Computed values

compound  system  method  remark  s contribution to the local spin moment in the PAW sphere [electrons]  on-site p spin magnetisation within the PAW radius [electrons]  spin-up minus spin-down d occupation in the atom's PAW sphere [electrons]
amorphous InGaZnO4 of low density (5.24 g/cm³)  In atom (neighbours O at 2.03, 2.05, 2.08, 2.11 and 2.54 Å; nearest metal Zn at 3.05 Å; 3.33 Å from the defect) at an O vacancy (charge +1; the missing O was bonded to 3 In and 1 Zn; nearest metals In at 1.6 Å, In at 2.0 Å, In at 2.8 Å, Zn at 2.8 Å and Zn at 3.3 Å)  LAK on r2SCAN geometries  a learned potential made the glass; this form is never the stable one in HSE06  0.001  0.001  0.001